Computed values

At the HSE06 on r2SCAN geometries level, N-substituted SiGe (F-43m, 3.12% N occupancy on the Ge site, 7.3×10²⁰ cm⁻³) (ordered alloy at its undoped r2SCAN lattice constants, regularly spaced neutral dopants with local 3m symmetry, without spin-orbit effects) (remark: not checked against measurements) shows a conduction band energy at the L point with respect to the CBM in the pristine host of 0.427 eV. At the LAK on r2SCAN geometries level, Sb-substituted SiGe (F-43m, 3.12% Sb occupancy on the Si site, 7.3×10²⁰ cm⁻³) (periodically doped ordered alloy, neutral impurities, r2SCAN cell parameters from before doping, excluding SOC) (remark: not checked against measurements) shows a conduction band energy at the L point with respect to the CBM in the pristine host of 0.451 eV and a change from undoped to doped in the band-edge-referenced energy of the L conduction valley of -0.003 eV. According to LAK on r2SCAN geometries, Bi-substituted SiGe (F-43m, 1.56% Bi occupancy on the Si site, 3.7×10²⁰ cm⁻³) (periodically doped ordered alloy, neutral impurities, r2SCAN cell parameters from before doping, excluding SOC) (remark: not checked against measurements) has a conduction band energy at the L point with respect to the CBM in the pristine host of 0.451 eV and a change from undoped to doped in the band-edge-referenced energy of the L conduction valley of -0.051 eV. According to LAK on r2SCAN geometries, C-substituted GaAs (F-43m, 1.56% C occupancy on the As site, 3.4×10²⁰ cm⁻³) (periodically repeated neutral dopants, lattice constants fixed at the undoped r2SCAN values, no SOC) (remark: not checked against measurements) has a conduction band energy at the L point with respect to the CBM in the pristine host of 0.271 eV and a change from undoped to doped in the band-edge-referenced energy of the L conduction valley of 0.093 eV. At the r2SCAN level, GaAs (F-43m) with a substitutional cadmium concentration of 1.4×10²¹ cm⁻³ (6.25% of the gallium sublattice) (periodically repeated neutral dopants, lattice constants fixed at the undoped r2SCAN values, no SOC) (remark: not checked against measurements) shows a conduction band energy at the L point with respect to the CBM in the pristine host of 0.411 eV and a change from undoped to doped in the band-edge-referenced energy of the L conduction valley of -0.003 eV.